bare Ru(0001) slab, reaction HfCp(NMe2)3 → C11H22HfN3* + H* (by C-H scission; HfCp(NMe2)3 = (cyclopentadienyl)tris(dimethylamido)hafnium) at a full inhibitor layer of hexafluoroacetylacetone (enol) (bound by Hhfac → C5HO2F6* + ½ H2; 2.5 per nm²), less one molecule per cell,, 1.57 nm² cell, gas at 10 Pa | transition-state theory on r2SCAN+rVV10 (remark: not checked against measurements; a product has no bond to the surface, and might desorb; with estimated vibrations) | log10 of the backward rate constant (s⁻¹) at 250 °C 9.1